Calculated properties

r²SCAN predicts that an Al_{Ga} (q = 0) center (site 2 of 3) in gallium aluminum nitride (Ga3AlN4) in R3m (relative to the pure elements, supercell of 32 atoms) has a formation energy of -1.93 eV.